First-principles data

| Compound | Symmetry | Case | Method | Remark | Result |
|---|---|---|---|---|---|
| amorphous In-Zn oxide (In:Zn = 1:5) | - | In atom (bonded to 5 O; 3.69 Å from the defect) at an O vacancy (charge +2; the missing O was bonded to 4 Zn; nearest metals Zn at 1.7 Å, Zn at 2.1 Å, Zn at 2.9 Å, Zn at 2.9 Å and Zn at 3.0 Å) | HSE06 on r2SCAN geometries | such values missed their lab check, which had only other elements; a learned potential made the glass | C_Q (e²qQ/h) of ¹¹⁵In 88 MHz |
| Al(CH3)2I* → Al(CH3)2* + I* on Mo(111) | - | - | rev-vdW-DF2 | - | transition-state Al–I bond length for the bond being broken 3.90 angstrom; magnitude of the imaginary vibrational wavenumber at the saddle point, slab kept rigid 32 1/cm; net Bader charge of the adsorbate at the transition state -0.31 e; ZPVE correction to the forward barrier height 0.01 eV |
| HfGeTe | P4/nmm | r2SCAN structure | HSE06 hybrid DFT | - | ρ₀λ product along a (constant mean free path approximation) 21.1 ×10⁻¹⁶ Ω m²; ρ₀λ product along c (constant mean free path approximation) 259 ×10⁻¹⁶ Ω m²; resistivity × mean free path (constant MFP, based on direction-averaged conductivity) 30.5 ×10⁻¹⁶ Ω m² |
| c-silicon | - | As interstitial | DD-RSH-CAM | a lower state may be missing; this method missed its lab check on levels | E_ZPL (electron capture, initial charge +1) 0.55 eV; structural relaxation energy after a defect of charge +1 captures an electron 0.16 eV; average phonon energy ⟨ħω⟩ for electron trapping at a defect of charge +1 31 meV; lower limit of the Huang-Rhys parameter for electron capture at q = +1 5.2; classical electron capture barrier for charge state +1 0.24 eV; luminescence peak if a centre of charge +1 captures an electron radiatively 0.39 eV |
| InGaZnO4 with an amorphous structure | - | O atom (neighbours Ga at 1.85 Å (which has 4 O), Ga at 1.86 Å (3 O), Zn at 1.98 Å (4 O); 2.42 Å from the defect) at an O vacancy (charge +1; the missing O was bonded to 2 Ga and 2 Zn; nearest metals Ga at 1.6 Å, Zn at 1.9 Å, Zn at 2.4 Å, Ga at 2.4 Å and Zn at 3.5 Å) | LAK on r2SCAN geometries | a learned potential made the glass; this form is never the stable one in HSE06 | s-channel spin population in the atom's projector augmented-wave sphere 0.005 electrons; spin-up minus spin-down p occupancy of the atom's PAW sphere 0.055 electrons |
| Hf0.5Zr0.5O2:(Lu,Ta) in the polar Pca2₁ phase, on 3.12% and 3.12% of cation sites respectively | - | stress-free, one quasi-random Hf15Zr15LuTaO64 cell, uniform polarization reversal with oxygen crossing the cation planes, through Pbcm | r2SCAN+rVV10 | - | mean anion displacement relative to the cations 0.693 angstrom; average dynamical charge per anion along the switching path -2.03 e |
| nickel monoaluminide | Pm-3m | free-standing (111) slab, 1.07 nm thick,, 13 atomic layers, both faces Al-terminated, with 7.1 F atoms/nm² adsorbed in an ordered layer on the top face | r2SCAN meta-GGA | - | density of states at the Fermi energy per conductor atom 0.397 states/(eV atom) |
| free-standing HfO2 slab (parent phase: tetragonal P42/nmc, orientation: (001), cation layers: 6) | - | indexed on a 3.6 × 3.6 × 5.2 Å cell, with 2 HCl taken up on each face per 25 Å² cell | PBEsol on r2SCAN+rVV10 geometries | not checked against measurements; sensitive to the arrangement of H | absolute electrostatic potential energy difference between the vacuum regions on either side of the slab 0.01 eV |
| methylated a-SiO2 representing SiOCH, with surface densities of 2.8 nm⁻² for Si-CH3 and 1.4 nm⁻² for OH | - | reaction O-H* + HBpin → O-B(pin)* + H2 (HBpin = pinacolborane), 1.45 nm² cell, gas at 10 Pa | transition-state theory on ωB97M-V//r2SCAN+rVV10 | r2SCAN+rVV10 missed its lab check on sticking probabilities; one patch of a glass that a learned potential made; the slab may have a lower form | log10(net TOF / s⁻¹) at 150 °C, without competing reactions -12.6; log10(net TOF / s⁻¹) at 250 °C, without competing reactions -10.4; log10(net TOF / s⁻¹) at 350 °C, without competing reactions -8.8; log10(net TOF / s⁻¹) at 450 °C, without competing reactions -7.7 |
| TiSi2(001) (Strukturbericht C54, clean surface) | - | surface Ti atom (bonded to 7 Si, and to O of the adsorbate; 0.1 Å above the adsorbate-free surface's top heavy atom) beside intact adsorbed AlMe2(OiPr), coverage 0.64 per nm² | RPBE ΔSCF on r2SCAN+rVV10 geometries | its lab check passed, but had no case like this; the thin slab distorts; the surface is metastable, as it has a lower form; a bond of the surface opens | ΔBE(Ti 2p3/2) vs. the substrate peak 0.75 eV |
| amorphous Ta2O5 bearing 4.7 OH per nm², with adsorbed AlCl3 | - | coverage 0.79 per nm², intact | r2SCAN+rVV10 | not checked against measurements; partly dissociated, with a bond stretched by over 18%; one small patch, and a learned potential made the glass; the surface is metastable, as it has a lower form | E_ad referenced to 0.5 Al2Cl6 -1.91 eV |
| Mo vacancy on Si-terminated A15 Mo3Si(210) | - | ideal cut, lowest-energy termination | RPBE | the same calculation in r2SCAN missed its lab check on pure metals' adatoms; a lower path may exist; this ideal face wouldn't be stable in equilibrium | energy barrier to migration at right angles to [001] 4.07 eV |
| pristine (111) facet of Cu | - | ordered monolayer of the phosphonic acid C6H6F9O3P (R-PO(OH)2 → RPO3H* + ½ H2, R = 1H,1H,2H,2H-perfluorohexyl), 3.04 molecules per nm², 1 per cell | rev-vdW-DF2 | not checked against measurements | ΔE_rxn per molecule (vs uncoated surface + gas, negative if favourable) -1.63 eV; area-normalised energy of reaction between the uncoated substrate and the vapour (negative when exothermic) -5.0 eV/nm²; work function of the unfunctionalized surface 5.06 eV |
| the gas-phase reaction SiH3N(C(CH3)(NCH(CH3)2))(CH(CH3)2) → HiPr-amd + SiH2 | - | HiPr-amd: N,N'-diisopropylacetamidine | rev-vdW-DF2//PBE0-D3(BJ) | the same calculation in ωB97M-V missed its lab check on main-group barriers; the saddle lies below the separated products | ΔH‡_298 (single step) 116.1 kJ/mol |
| surface decomposition of Ru(C2H5)Cl3* to Ru(C2H4)Cl3* + H* on the Al termination of RuAl(100) | - | - | harmonic transition-state theory on r2SCAN+rVV10//rev-vdW-DF2 | the same calculation in rev-vdW-DF2 missed its lab check on barriers; the program warned about an electronic state | common logarithm of the rate constant of the back reaction in s⁻¹ per site, at 300 °C and unit coverages 1.2 |
| interstitial H near the interface of HfO2/SiO2 on Si0.75Ge0.25(001) strained to Si | - | 0.4 Å into the Si0.75Ge0.25 from interface 4, the lower (001) face of Si0.75Ge0.25 against SiO2, bonded to 2 Si at charge +1, bonded to 1 Si at charge -1 | r2SCAN meta-GGA | one site in one model; shallow levels aren't counted | stable charge state q at E_F = E_V (Si0.75Ge0.25) 1 e; lowest-energy charge state with the Fermi level at the Si0.75Ge0.25 CBM -1 e |
| amorphous phase of In-Ga-Zn-O with 10:1:1 cation stoichiometry | - | O atom (bonded to 2 In and 1 Ga; 3.22 Å from the defect) at interstitial H (charge +1; as a hydroxyl; nearest metals In at 2.5 Å, In at 2.7 Å, Zn at 2.7 Å, In at 2.9 Å and In at 3.1 Å) | r2SCAN meta-GGA | such values missed their lab check; a learned potential made the glass | ¹⁷O QCC (C_Q) 4.60 MHz; η_Q 0.59 |
| tetra-auricupride (CuAu) | - | - | HSE06 hybrid DFT | not checked against measurements; the lattice has imaginary phonons at 295 K in one or more functionals | A_FS (sum of spin-up and spin-down) 37.5 Å⁻²; v_F (Fermi-surface average) 14.7 ×10⁵ m/s; density of states at the Fermi level 0.235 states/(eV atom) |
| a-Al2O3 (7.2 OH/nm²) | - | reaction [C2H3O2]* + Mo(MeCp)(CO)2(NO) → [C2H3O2]Mo(MeCp)(CO)(NO)* + CO (Mo(MeCp)(CO)2(NO) = dicarbonyl(methylcyclopentadienyl)(nitrosyl)molybdenum) at a full inhibitor layer of acetic acid (bound by AcOH + OH* → C2H3O2* + H2O; 5.4 per nm²), less one molecule per cell,, 1.11 nm² cell | r2SCAN+rVV10 | an unconfirmed saddle; one patch of a glass that a learned potential made; the reference layer relaxed to a lower form; the slab has a lower form | QTAIM charge of the reacting O atom at the transition state -1.26 e; QTAIM charge of the reacting Mo atom at the transition state 1.58 e; QTAIM charge of the reacting C atom at the transition state 0.98 e |
| clean (0001) surface of ruthenium | - | (cyclopentadienyl)tris(dimethylamido)hafnium adsorbed on a full inhibitor layer of hexanethiol (bound by HexSH → C6H13S* + ½ H2; 5.7 per nm²), 1.57 nm² cell, gas at 10 Pa | transition-state theory on rev-vdW-DF2//r2SCAN+rVV10 | not checked against measurements; with estimated vibrations | log10(θ) at adsorption-desorption equilibrium for the intact molecule, 250 °C, reactions ignored -12.2 |
| a 5-atom W cluster on monolayer MoTe2 | - | unreacted with the surface | DFT (PBEsol) | the same calculation in r2SCAN+rVV10 missed its lab check; the flat form isn't level | energy of the heaped or upright form less the flat-lying form -2.43 eV |
| amorphous phase of In-Ga-Zn-O with 1:2:1 cation stoichiometry | - | O atom (of a hydroxyl; neighbours In at 2.06 Å (which has 6 O), In at 2.17 Å (6 O); H at 0.985 Å; 0.98 Å from the defect) at interstitial H (charge -1; as a hydroxyl; nearest metals In at 2.5 Å, In at 2.6 Å, In at 2.6 Å, Ga at 2.9 Å and In at 3.0 Å) | r2SCAN meta-GGA | not checked against measurements; a learned potential made the glass; it may ionize in a larger cell; metals trap two of the electrons, and in HSE06 such forms are almost never as stable as charge +1; includes a lasting rearrangement of the glass; without the cell's charged background, about 0.2 eV higher per unit of positive charge; with the core hole its sign may differ | O 1s BE shift (initial state only) vs. mean O BE of the defect-free film 0.00 eV; O 1s binding energy shift without final-state effects, relative to the same atom in the absence of the defect 0.03 eV |
| MgAgSb | F-43m | r2SCAN structure | r2SCAN + spin-orbit coupling + Boltzmann transport with a constant relaxation time | the same calculation in r2SCAN missed its lab check on Hall coefficients for a constant mean free path; without dispersion, so weakly bound layers or chains may lie too far apart; the mean Hall coefficient's sign depends on the scattering that is assumed | ordinary Hall coefficient for ω_cτ ≪ 1 at 295 K (R_H < 0 for electrons) -17.2 ×10⁻¹⁰ m³/C |
| B substituting for Si at the coincidence interface of Si-terminated CoSi2(111) with Si-terminated 3C-SiC(111) | - | substituting for Si 0.9 Å from the interface plane, one solute atom per 1.10 nm², matched at 9:13 surface cells, rotated by 13.9°, SiC strained by 1.5% and 1.5% | r2SCAN meta-GGA | not checked against measurements; an idealized interface, with no sites tried inside the SiC; the solute relaxes over 1 Å off that site | energy of the segregated solute minus that of the solute on a substitutional site in bulk CoSi2 -1.02 eV |